Calculated properties

r2SCAN on HSE06 geometries run on baddeleyite (zirconium(IV) oxide), N replacing O, charge 0, spin 1/2, on the O site with 3 Zr at a mean 2.09 Å, about C1 symmetry, nucleus: Zr with 6 O at 2.07 to 2.28 Å and 1 N at 2.12 Å, 2.12 Å from the atom with the most spin (remark: this charge is never the stable one) finished: quadrupole coupling eQVzz/h of ⁹¹Zr = -21.9 MHz, net spin on the atom (in its Voronoi cell) = 0.002 electrons